Co2PtAl3 (101) surface [P4/mmm, tetragonal], 10.7 Å film by mBEEF -> work function 3.96 eV
Nb2IrCo3 [P6_3/mmc, hexagonal], neutral Nb vacancy defect (Vac_Nb), 36-atom cell by OFR2 (remark: doubtful: the cells may be in different spin or electronic states, so their differences needn't come from the stated change) -> density of states within about 0.4 eV of the Fermi level 1.290 states/eV per atom, net spin moment of the cell 9.248 μB
CaV4O10 [Pm, monoclinic], W substituting for vanadium (W_V) (site 1 of 4), 1 in 8 by GGA-PBEsol -> density of states within about 0.4 eV of the Fermi level 0.226 states/eV per atom, spin polarisation near the Fermi level 26.34 %, net spin moment of the cell 2.499 μB, largest spin moment on one atom 0.597 μB
Hf2TiS5Se, Sb substituting for Hf (Sb_Hf) (next to 6 S) in a sheet, 25% Sb by sX-LDA (remark: doubtful: the k-mesh, or the interpolation on it, may be too coarse) -> theoretical widest gap near the Fermi level 0.457 eV, net spin moment of the cell 0.000 μB, largest spin moment on one atom 0.000 μB
Sr2Ag3Zn [Fmmm, orthorhombic], Ba substituting for Sr (Ba_Sr) (next to 8 Ag and 4 Zn), 1 in 12 by HSE -> density of states within about 0.4 eV of the Fermi level 0.450 states/eV per atom
Be2Hf [P6/mmm], neutral Hf vacancy, 36-atom cell, Hf-rich by GAM (remark: doubtful: it includes the strain energy of another functional's geometry) -> defect formation energy 7.38 eV
PdHg (001) surface [P2_13, cubic], 13.0 Å film by GGA-PBEsol -> surface energy 0.83 J/m2
MgIn8, (001)-oriented film, about 10 Å thick by r²SCAN -> theoretical band gap 0.00 eV